DFT results

The etch step (*O)2SiF2 + HF(g) + H2O(g) → (*O)SiF3 + *OH + H2O(g) (HF breaking the Si-O back bond, with H2O as the proton's relay) on a-SiO2 with a surface fluorine concentration of 4.1 at./nm² (attack on the 1.61 Å bond of the Si with pre-reaction bonds to F (1.56, 1.58 Å) and O (1.60, 1.61 Å), in a cell of 1.45 nm²) was studied in HSE06-D3(BJ)//r²SCAN+rVV10 with a CCSD(T) cluster correction (remark: not checked against measurements; one patch of a glass that a learned potential made; one site of one small amorphous model; the surface is metastable, as it has a lower form), where its co-adsorption energy of the two reactant molecules (negative if bound) equals -0.85 eV, its overall reaction energy (isolated reactants to isolated products) equals -0.31 eV, its ΔE_rxn from isolated reactants to adsorbed products (before desorption) equals -0.84 eV and its desorption energy of the gas-phase product equals 0.53 eV.

C substituting for Si at the coincidence interface of tetragonal MoSi2(110) with Ti-terminated TiN(111) (one solute atom per 0.71 nm², matched at 4:9 surface cells, rotated by 0.1°, TiN strained by 0.9% and 0.6%) was studied in DFT (PBEsol) (remark: the same calculation in r2SCAN missed its lab check; an idealized interface, with no sites tried inside the TiN; the conductor would break within itself first), where its Rice-Wang strengthening energy per solute atom (positive = strengthening, negative = embrittling), solute remaining on the TiN surface equals -0.46 eV.

Within LAK + Landauer transport, the fcc rhodium (111) junction containing 7.1 hydrogen atoms per square nanometre at the interface (sequence from the lowest layer up, close-packed rows parallel, top and bottom leads aligned) (remark: the same calculation in r2SCAN missed its lab check on sharp joins of pure metals; an idealized interface) is found to have an AR of 0.0502 fΩ m², an average electron reflection coefficient of 10.0 % and an area-normalised Landauer conductance, G/A of 1.994 ×10¹⁵ S/m².

Within RPBE, a single Cu adatom on the Cu/Co(0001) surface alloy with 25% Cu in the top layer (remark: not checked against measurements; the added element's arrangement is assumed) is found to have an adatom migration barrier for hopping in the most favorable direction of 0.209 eV.

One Kr atom in a-SiC:H with 42 at.% H (modeled as Si40C44H60) (at the TS, bottleneck of one cell, d(center–nearest atom) = 1.01 Å in the unperturbed host, guest–host d_min = 2.29 Å for Kr···H) was studied in r²SCAN+rVV10 (remark: the glass is a bond-switching model), where its maximum guest harmonic frequency in the frozen-host approximation equals 190 1/cm and its 2nd highest harmonic vibrational wavenumber of the guest in the rigid glass equals 170 1/cm.

Within detailed balance with unit sticking on rev-vdW-DF2, Al(acac)(CH3)2/Ru(10-15) (acac: acetylacetonate) (remark: this method missed its lab check on binding energies; some starts fell apart, so it may be short-lived) is found to have a base-10 logarithm of the desorption rate constant in s⁻¹ at 200 °C of -10.7, a base-10 logarithm of the desorption rate constant in s⁻¹ at 300 °C of -5.2 and a base-10 logarithm of the desorption rate constant in s⁻¹ at 400 °C of -1.5.

Within r2SCAN meta-GGA, interstitial H at the Frank partial of interstitial type in Si [Fd-3m] (Burgers vector 1/3⟨111⟩, line along ⟨110⟩, fault plane (111), core structure: 5/7 ring, with every atom fourfold, one defect per 15.4 Å of line) is found to have a d_NN(H) at the dislocation core, q = 0 of 1.72 angstrom, a q_Löwdin(H) at the dislocation core, defect charge q = 0 of -0.08 e, a Hirshfeld-projected atomic moment of hydrogen at the dislocation core for defect charge 0 of 0.03 μ_B, a distance of the lowest-energy site from the dislocation core centre, charge state 0 of 2.9 angstrom and a ΔV/V (Voronoi) of its most favorable site in the clean core (q = 0) of 5.5 %.

Within harmonic transition-state theory on RPBE//rev-vdW-DF2, MoOI* → MoO* + I* on the Si-terminated tetragonal MoSi2(112) surface is found to have a base-10 logarithm of the forward reaction rate constant in s⁻¹ at 200 °C of 7.7, a base-10 logarithm of the forward reaction rate constant in s⁻¹ at 300 °C of 8.5, a base-10 logarithm of the forward reaction rate constant in s⁻¹ at 400 °C of 9.1 and a log10(k_rev/s⁻¹) at 300 °C, per site at unit coverages of 9.7.

the gas-phase ion-pair formation e⁻ + NEt → C2H5⁻ + N⁺ + e⁻ (parent molecule: ethylnitrene) was studied in r²SCAN-D4//ωB97X-D3(BJ) (remark: not checked against measurements), where its 0 K thermochemical limit for the reaction equals 18.31 eV.

Within rev-vdW-DF2//r²SCAN+rVV10, H2O on clean InAs(110) (0.64 intact molecules per nm²) (remark: the same calculation in r2SCAN+rVV10 missed its lab check) is found to have an electronic adsorption energy ΔE_ads, exothermic negative of -0.72 eV.

Within RPBE//r²SCAN+rVV10, the reaction Sn(OCH3)* + CH3OH(g) → Sn(OCH3)2* + H* (on O) at a top Sn atom (originally bonded to 5 O) on clean rutile SnO2(110) surface (A = 1.29 nm² per surface cell) (remark: not checked against measurements; a state may be metastable; sensitive to the slab's thickness) is found to have a ΔE_uptake of the ligand of 0.47 eV.

Within HSE06-D3//r²SCAN+rVV10, HCl on clean monoclinic ZrO2(-111) (coverage 0.75 per nm², reacted: split into Cl (on Zr) and H (on O), 1 Cl-H bond opened) (remark: not checked against measurements) is found to have a reactive adsorption energy from the gas (negative if exothermic) of -2.18 eV.

Within PBEsol on HSE06 geometries, Mo in an interstitial position (Mo_i) in monoclinic HfO2 [P21/c] (charge -1, spin 1/2, about C1 symmetry, nucleus: Hf with 7 O at 2.04 to 2.25 Å, 5.28 Å from the atom with the most spin) (remark: hardly checked against measurements for such a metal; the isotropic part lacks core polarization) is found to have an A_iso(¹⁷⁷Hf) of 6.83 MHz and an axial part (A∥ − A_iso)/2 of the ¹⁷⁷Hf hyperfine tensor of 0.83 MHz.

A surface Al atom (bonded to F and 3 O; 1.6 Å below the adsorbate-free surface's top heavy atom) beside intact adsorbed H2S on amorphous Al2O3 with 7.2 F per nm² (coverage 0.90 per nm²) was studied in HSE06 ΔSCF on r²SCAN+rVV10 geometries (remark: its lab check passed, but had no case like this; one small patch, and a learned potential made the glass; the surface is metastable, as it has a lower form; its calibration, in a metal, may not carry over; a bond of the surface opens), where its Al 2p3/2 XPS binding energy referred to the vacuum level of the surface before adsorption and calibrated to a single measured peak equals 81.07 eV.

dissociation of adsorbed C2H4 into 2 adsorbed CH2 on Ir(211) was studied in rev-vdW-DF2 (remark: not checked against measurements), where its ΔE_rxn (species adsorbed separately) equals -0.19 eV.

Zr-substituted perovskite BaTiO3 (5 Zr on Ti sites per 8 formula units) (one quasi-random cell, stress-free, space group Amm2, pseudocubic axes a ≤ b ≤ c) was studied in r²SCAN+rVV10 (remark: not checked against measurements; functionals give different space groups; the cell is polar, so this may be a frozen ferroelectric's response; includes local shifts around the defects), where its ionic dipole moment per unit volume from formal charges equals 10.7 μC cm⁻².

gaseous SiCl3I (name: trichloroiodosilane) was studied in ωB97M-V//ωB97X-D3(BJ), where its I 5p AO contribution to the excess-electron MO (optimized anion) equals 30 %, its Si 3s AO contribution to the excess-electron MO (optimized anion) equals 29 %, its Cl 3p AO contribution to the excess-electron MO (optimized anion) equals 20 %, its Si 3p AO contribution to the excess-electron MO (optimized anion) equals 16 % and its rms radius of the added electron's orbital at the anion equilibrium geometry equals 2.4 angstrom.

Within r2SCAN meta-GGA, an SnS-type monolayer of SnS (at +4% strain along the armchair axis with the other axis held, relaxed from a polar start) (remark: not checked against measurements) is found to have a calculated band gap of 1.99 eV.

A Zn atom (bonded to 4 O; 3.14 Å from the defect) at interstitial H (charge +1; as a hydroxyl; nearest metals In at 2.6 Å, In at 2.8 Å, In at 2.9 Å, In at 3.0 Å and Ga at 3.1 Å) in amorphous InGaZnO_x (In/Ga/Zn molar ratio 2/2/1) was studied in r2SCAN meta-GGA (remark: not checked against measurements; a learned potential made the glass; without the cell's charged background, about 0.2 eV higher per unit of positive charge; with the core hole its sign may differ), where its initial-state Zn 1s core-level binding energy shift relative to the Zn average in the defect-free film equals 0.47 eV and its initial-state Zn 1s core-level binding energy shift relative to the same atom in the defect-free structure equals 0.11 eV.

The reaction SiH4(g) → SiH3* + H* (dissociative adsorption; SiH3 goes to the Si atom and H to the Ge atom) at the two atoms of one dimer (bare Si and bare Ge) on clean 2×1 surface of pseudomorphic Si0.5Ge0.5(001) with the Si in-plane lattice parameter (in-plane strain −2.0%) (lateral cell area of 2.36 nm²) was studied in rev-vdW-DF2//r²SCAN+rVV10 (remark: r2SCAN+rVV10 missed its lab check on barriers; one random arrangement of the alloy), where its activation energy from the adsorbed state equals 0.58 eV, its apparent barrier referenced to separated reactants equals 0.30 eV, its reverse activation energy equals 1.88 eV and its maximum uphill energy along the reaction pathway, from any state to any later one equals 0.58 eV.

Within r²SCAN with HSE06 band edges + a polaron self-interaction correction, substitutional Gd on the In site (GdIn) in ordered In0.125Al0.875N [Cm] (ordered alloy) (remark: such peaks were too low in GaN) is found to have a luminescence band maximum for radiative capture of an electron by the defect with charge +1 of 3.21 eV.

Within DFT-LDA, LaAlO3 perovskite (pseudomorphic (001) layer, in-plane strain ε_xx = ε_yy = 0%, P-1, pseudocubic axes b ≥ a, one domain, constant-strain conditions at 0 K) (remark: not checked against measurements; its symmetry isn't settled) is found to have a smallest principal value of the zero-frequency dielectric tensor of 24.1, a second-largest principal static dielectric constant of 25.4 and a max. principal static k-value of 27.1.

Within r²SCAN+rVV10, Ni adatom on free-standing 1T-phase PtSe2 monolayer with a single Pt monovacancy (remark: this method missed its lab check; a much deeper state that heals the lattice may be missing; a lower state that displaces an atom of the sheet isn't counted) is found to have a binding energy at the most stable site, relative to the free atom (positive = bound) of 4.90 eV and a ΔE at the most stable site vs. bulk Ni of -0.05 eV.

the gas-phase reaction AgCp + H2O → Ag(OH) + CpH was studied in PBE0-D3(BJ) (remark: not checked against measurements), where its 298 K reaction enthalpy equals 74.0 kJ mol⁻¹ and its entropy change of the reaction at 298 K and 1 bar equals 5 J/(mol K).